GdIrPb (space group P-62m) by r²SCAN => theoretical density 13.79 g/cm3, decomposition energy (negative if stable) 29 meV atom⁻¹, cohesion energy 5.29 eV/atom, total density of states (TDOS) at E_F 0.60 per eV per atom
Cd2VO3(PO4) (space group Cm) by r²SCAN+U => theoretical density 4.77 g/cm3, decomposition energy (negative if stable) -9 meV atom⁻¹
ordered CsIn0.5Ga0.5Br3 (space group Fm-3m) by r²SCAN => theoretical density 4.35 g/cm3, decomposition energy (negative if stable) 65 meV atom⁻¹, cohesion energy 2.82 eV/atom
K8GdBi (space group P4/nmm) by r²SCAN => theoretical density 1.71 g/cm3, decomposition energy (negative if stable) 38 meV atom⁻¹, cohesion energy 1.50 eV/atom, total density of states (TDOS) at E_F 0.56 per eV per atom